formula, case, functional, remark, molecular adsorption energy (negative if bound) [eV]
pristine W(110), "Mo(CO)6 adsorbed on a full inhibitor layer of trimethoxy(propyl)silane (bound by Si(nPr)(OMe)3 → SiC5H13O2* + CH2O* + ½ H2; 2.0 per nm²), lateral cell area: 1.48 nm²", optB88-vdW//r2SCAN+rVV10, not checked against measurements, -0.81
β-Si3N4(0001) with 6.0 OH/nm² and 6.0 NH/nm², "HfCl4 adsorbed on a full inhibitor layer of bis(dimethylamino)dimethylsilane (bound by SiMe2(NMe2)2 + H* → SiC4H12N* + C2H7N; 2.0 per nm²), lateral cell area: 1.50 nm²", ωB97M-V//r2SCAN+rVV10, not checked against measurements; the slab has a lower form, -0.96
pristine Ru(0001), "bis(ethylcyclopentadienyl)ruthenium adsorbed on a full inhibitor layer of pivalic acid (bound by tBuCOOH → C5H9O2* + ½ H2; 3.8 per nm²), lateral cell area: 1.57 nm²", rev-vdW-DF2//r2SCAN+rVV10, not checked against measurements, -0.58
a-Al2O3 (7.2 OH/nm²), "Mo(C6H6)2 adsorbed on a full inhibitor layer of aniline (bound by aniline + OH* → C6H6N* + H2O; 4.5 per nm²), lateral cell area: 1.11 nm²", r2SCAN+rVV10, not checked against measurements; a structure isn't fully relaxed; one patch of a glass that a learned potential made; the slab has a lower form, -0.59
pristine Mo(110), "MoCl5 adsorbed on a full inhibitor layer of diethyl disulfide (bound by Et2S2 → 2 C2H5S*; 2.6 per nm²), less one molecule per cell,, lateral cell area: 1.54 nm²", rev-vdW-DF2//r2SCAN+rVV10, "not checked against measurements; the inhibitors move aside, over an unknown barrier", -6.14
bare C54-TiSi2(001), "tetrakis(dimethylamido)hafnium adsorbed on a full inhibitor layer of butanal (bound by butanal → C4H7O* + H*; 3.8 per nm²), 1.57 nm² cell", optB88-vdW//r2SCAN+rVV10, "not checked against measurements; the inhibitors move aside, over an unknown barrier; the slab has a lower form", -1.30
a-HfO2 (6.7 OH/nm²), "H2O adsorbed on a full inhibitor layer of butylphosphonic acid (bound by BuPO3H2 + OH* → PC4H10O3* + H2O; 3.3 per nm²), lateral cell area: 1.19 nm²", optB88-vdW//r2SCAN+rVV10, r2SCAN+rVV10 missed its lab check on layers' densities and losses; includes a rearrangement of the surface; one patch of a glass that a learned potential made, -0.81
hydroxylated m-ZrO2(-111) with 4.5 × 10¹⁴ bridging OH/cm², "trimethoxy(propyl)silane adsorbed, lateral cell area: 1.33 nm²", ωB97M-V//r2SCAN+rVV10, not checked against measurements; includes a rearrangement of the surface, -2.33
pristine Cu(111), "Hf(NO3)4 adsorbed on a full inhibitor layer of acetylacetone (enol) (bound by Hacac → C5H7O2* + ½ H2; 2.7 per nm²), lateral cell area: 1.48 nm²", optB88-vdW//r2SCAN+rVV10, "not checked against measurements; the inhibitors move aside, over an unknown barrier", -1.61
"Si(100)-2×1:H, with a single H on every dimer atom", "HfCl4 adsorbed on a full inhibitor layer of butylphosphonic acid (bound by BuPO3H2 + H* → PC4H10O3* + H2; 5.1 per nm²), less one molecule per cell,, lateral cell area: 1.18 nm²", ωB97M-V//r2SCAN+rVV10, not checked against measurements, -1.42
O-terminated TiN(111) with 1 ML O on the sites of the next N layer and H on 1/3 of the O atoms, "trimethylaluminium adsorbed, lateral cell area: 0.93 nm²", optB88-vdW//r2SCAN+rVV10, not checked against measurements, -1.61
a-TiO2 (4.1 OH/nm²), "HfCl4 adsorbed on a full inhibitor layer of 3-hexyne (bound by hexyne + H* → C6H11*; 2.7 per nm²), lateral cell area: 1.46 nm²", r2SCAN+rVV10, not checked against measurements; one patch of a glass that a learned potential made, -1.92
methylated amorphous SiO2 with 2.8 Si-CH3/nm² and 1.4 OH/nm² (model of SiOCH), "C6H6 adsorbed, lateral cell area: 1.45 nm²", optB88-vdW//r2SCAN+rVV10, not checked against measurements; one patch of a glass that a learned potential made; the slab may have a lower form, -0.75
(0001) face of 4H-SiC with a single OH on every outermost silicon, "tetrakis(dimethylamido)hafnium adsorbed, lateral cell area: 0.98 nm²", HSE06-D3(BJ)//r2SCAN+rVV10, not checked against measurements; on the hexagonally stacked one of this polytype's two terraces, -0.85
a-InGaZnO4 (6.9 OH/nm²), "MoO2Cl2 adsorbed on a full inhibitor layer of butanethiol (bound by BuSH + OH* → C4H9S* + H2O; 5.2 per nm²), lateral cell area: 1.16 nm²", r2SCAN+rVV10, not checked against measurements; one patch of a glass that a learned potential made; the slab has a lower form, -0.44
pristine Pt(111), "tetrakis(dimethylamido)hafnium adsorbed on a full inhibitor layer of ethanol (bound by EtOH → C2H5O* + ½ H2; 4.2 per nm²), lateral cell area: 1.67 nm²", r2SCAN+rVV10, not checked against measurements; the reference layer relaxed to a lower form, -0.64